Calculated properties

Calculations on a C atom (in C5H8O2; bonded to 2 C and O) of reacted acetylacetone (enol) (inserted into a surface Si-Si bond) on Si(100)-2×1 surface saturated with H–Si–Si–OH dimers, all oriented the same way within a row (coverage 0.85 per nm²) with r2SCAN+rVV10 (remark: other products may be lower) yield a min. C-C bond distance of 1.34 Å, a maximum C–C bond length of 1.49 Å, a C–O bond length of 1.37 Å and a height h above the top non-H atom of the adsorbate-free slab of 1.6 Å.